* atomic F at the stepped Rh(211) surface, weakest-bound of 4 F_ads per cell (5.6 nm⁻²), lowest-energy site, the rest coadsorbed: rev-vdW-DF2 height h of F above the top atoms of the bare surface 0.97 angstrom, shortest d(F–Rh) 2.14 angstrom, minimum separation between this F and the remaining F adatoms 3.16 angstrom, Bader charge on F -0.58 e